crystal; space group; theory; bandgap (r2SCAN, SOC not included) [eV]; measured
BaAgTaS4; P21/m; r²SCAN; 2.35; -
o-lithium borohydride; -; r²SCAN; 7.61; -
K₄Au₃I; R-3m; r²SCAN; 1.29; -
Rb₂GeBr₂Cl₄; I4/mmm; r²SCAN; 1.69; -
RbAgCu₂I₄; I222; r²SCAN; 2.53; -
Rb₄Au₂BiP; Amm2; r²SCAN; 1.33; -
alpha-calcium pyrophosphate; -; r²SCAN; 6.32; Ca2P2O7 (phase not stated): optical gap = 8.3 eV
Li₂TlNbS₄; I-42m; r²SCAN; 1.95; -